Simulation summary

| Compound | Symmetry | System | Functional | Remark | Surface energy [J/m²] |
|---|---|---|---|---|---|
| In<sub>3</sub>AlN<sub>3</sub>P | Cm, monoclinic | (010) slab, 3.6 Å slab | LAK | doubtful: it includes the strain energy of another functional's geometry | 1.3 |
| Ag<sub>5</sub>Cu | P-3m1, trigonal | (10-10) slab, 12.3 Å slab | SevenNet-0 (machine-learned potential) | - | 0.7 |